Calculated properties

When Cd on the Ga site (site 1 of 3) in FeGa (R-3m) (site fraction 1/13) is calculated with PBEsol+DMFT, the largest lasting moment of a d shell in the paramagnet is 1.918 μB and the largest instantaneous moment of a d shell is 2.373 μB.
We ran HSE03 on a neutral Si self-interstitial in ordered Sn0.0625Si0.9375 (P3m1) (calculated in a cell of 64 atoms) (remark: doubtful: a label or description may not fit the structure that was computed) and found that its density of states within about 0.4 eV of the Fermi level is 0.070 states/eV per atom.
When a (11-20) slab of ordered Cs0.5K0.5ZnAs (P-3m1) (8.4 Å thick layer) is calculated with hybrid DFT (HSE06), the electron affinity is 2.11 eV.
We ran r2SCAN+rVV10 on neutral interstitial O in ScZr2InN (P4/mmm) (calculated in a cell of 30 atoms) and found that its density of states within about 0.4 eV of the Fermi level is 0.564 states/eV per atom.
We ran hybrid DFT (HSE06) on a (11-20) slab of Sc4Au2AgGa (R-3m) (4.7 Å thick layer) and found that its density of states within about 0.2 eV of the Fermi level is 0.573 states/eV per atom.
We ran r2SCAN+rVV10 on Fe on the Mn site in TiMn2 (Fd-3m) (site fraction 1/16) (remark: doubtful) and found that its substitution energy is -1.17 eV.
We ran AM05 on ordered Hf0.25Zr0.25Ti1.5Mn (I4/mmm) and found that its formation energy is -0.15 eV per atom.
When Ba substituting for Cs in Cs2AgF5 (P4/mmm) (25% Ba) is calculated with r2SCAN0 (remark: doubtful: the moment doesn't fit the electron count, so bands are partly filled on this k-mesh), the theoretical widest gap near the Fermi level is 3.509 eV, the theoretical gap between filled and empty levels is 0.000 eV, the net spin moment of the cell is 2 μB and the largest spin moment on one atom is 0.571 μB.
We ran AM05 on CuNiZn2Si (P2/m) (remark: doubtful) and found that its density of states within about 0.4 eV of the Fermi level is 0.260 states/eV per atom.
When TiVO4 (I41md) is calculated with DFT (LDA), the net magnetic moment is 0.17 μB per atom.
We ran rMS-RPBEl on a (11-20) slab of BaSrBiAt (R3m) (5.0 Å thick layer) and found that its electron affinity is 2.09 eV.
When Ta substituting for Zr (site 1 of 2) in Zr4SnS8 (R-3m) (1 in 8) is calculated with DFT (PBEsol), the substitution energy is 2.04 eV.